r2SCAN+rVV10 run on amorphous HfO2 with 6.7 OH per nm², Al atom (in AlCl2; bonded to 2 Cl, and to 2 O of the surface) of the adsorbed product of the step O-H* + AlCl3 → O-AlCl2* + HCl, coverage 0.84 per nm² (remark: one small patch, and a learned potential made the glass; the product may have lower forms) finished: shortest Al–Cl bond = 2.12 Å, longest Al-Cl bond distance = 2.18 Å, closest Al–O contact distance to the surface = 1.70 Å, max. Al-O bond length (adsorbate-substrate) = 1.82 Å, Δz above the uppermost heavy atom of the adsorbate-free surface = 0.1 Å